r2SCAN+rVV10 gives the etch reaction HfF4(s) + 4 H2(g) → HfH4(g) + 4 HF(g) of HfF₄(s) (C2/c) an energy change of the overall reaction per etched atom of 12.35 eV.
HSE06-D3(BJ)//r2SCAN+rVV10 gives the reaction Al* + 3 F* + 3 HCl(g) → Al vacancy + AlCl3(g) + 3 HF(g) at a top Al atom (originally bonded to 5 F) on (112̄0) face of alpha-AlF₃ (1.39 nm² cell) (remark: r2SCAN+rVV10 missed its lab check on which materials etch) an energy change of the overall reaction per etched atom of 4.38 eV.